When a surface O atom (bonded to H and Hf, and to Fe of the adsorbate; accepting an H bond from O; 0.1 Å above the adsorbate-free surface's top heavy atom) beside the adsorbed product of the step Fe(CO)5 → Fe(CO)4* + CO on hydroxylated monoclinic HfO$_2$ ($\bar{1}$11) facet with 2.3 terminal OH and 2.3 μ-OH groups per nm² (surface coverage 0.76 nm⁻²) is calculated with r2SCAN ΔSCF on r2SCAN+rVV10 geometries (remark: its lab check passed, but had no case like this; the product may have lower forms), the initial-state O 1s chemical shift referenced to the substrate signal is 0.83 eV.